First-principles data

| Formula | System | Method | Remark | Result |
|---|---|---|---|---|
| (110)-oriented silicon in which every top surface atom carries one H atom | etch step (*Si)(*SiH)2SiH + HBr(g) → (*SiH)2SiHBr + *SiH (HBr breaking the Si-Si back bond), in-plane cell area of 1.25 nm² | HSE06-D3(BJ)//r2SCAN+rVV10 | r2SCAN+rVV10 missed its lab check on barriers | intrinsic activation barrier (referenced to the adsorbed reactants) 2.14 eV; barrier height relative to the separated reactants 1.94 eV; backward activation energy Ea,b 2.37 eV; overall energy barrier (largest rise from any state to a later one) 2.14 eV |
| the reaction Rh(CH2CHCH2)3* + H* → Rh(CH2CHCH2)2* + CH3CHCH2* on Rh(111) precovered with 12.7 H per nm² | 1.57 nm² cell | harmonic transition-state theory on rev-vdW-DF2 | this method missed its lab check on clean surfaces' barriers; the path may rise further; only an estimate, as no saddle converged; may be too fast, as any rise to the separated fragments isn't counted | log10(kf/s⁻¹) at 200 °C, per site at unit coverages 7.2; log10(kf/s⁻¹) at 300 °C, per site at unit coverages 8.0; log10(kf/s⁻¹) at 400 °C, per site at unit coverages 8.6 |